DFT results

CaCd3 (Pm-3m) | revPBE | formation energy -0.25 eV per atom; vs experimental value: CaCd3 (phase not stated): formation enthalpy -126 kJ/mol
Mg2La12InPb (P1) | PET-OMat-S (machine-learned potential) | formation energy -0.16 eV per atom